[LDA] Ge₂AlTaO₆, Cu-for-Ge substitution in a sheet, 1 in 6 (remark: doubtful: it includes the strain energy of another functional's geometry): energy of substitution = 2.6 eV
[rVV10] Sb₂CrS₆ [P1̄, #2], P-for-S substitution (next to 1 Cr and 2 Sb), 1 in 24: energy of substitution = 1.4 eV
[PBEsol] TiMoAl4 [Imma]: net magnetic moment μ = 0.0 μB/atom
[PBEsol] rhombohedral holmium oxyfluoride(0001) surface, 18.8 Å film: ionisation energy = 5.3 eV